First-principles data

Crystal & Symmetry & Method & Bulk elastic modulus [GPa] \\
\hline
Li2Bi2O2SSe & #99 & rVV10 & 65 \\
CaB2S4 & Cccm & SevenNet-0 (machine-learned potential) & 41 \\